Q: What does DFT-PBEsol give for Ti₂HfPb₃O₉ (space group P4/mmm)?
A: The volume per atom is 13 Å3/atom.